First-principles data

K$_3$Cu(CN)$_4$ (space group R3c)
functional: r²SCAN
Cu quadrupolar coupling magnitude: 2.55 MHz
position of the highest-frequency peak in the copper NQR spectrum: 1.28 MHz

Ce$_2$ScB$_6$C$_3$ (space group P6/mmm)
functional: r²SCAN
B quadrupolar coupling magnitude: 1.15 MHz
position of the highest-frequency peak in the boron NQR spectrum: 0.630 MHz
EFG V$_{zz}$ (C): -2.71 ×10²¹ V/m²
asymmetry parameter of the electric field gradient at C: 0.67